DFT results

| Compound | Symmetry | Method | Maximum magnetic moment on an individual atom [μ_B] | Saturation magnetisation μ_0M_s [T] | E(lowest non-FM order) − E(FM) [meV per magnetic atom] |
|---|---|---|---|---|---|
| orthorhombic FeH2O4Sc | Fdd2, no. 43 | DFT (r2SCAN) | 3.85 | 0.00 | -66 |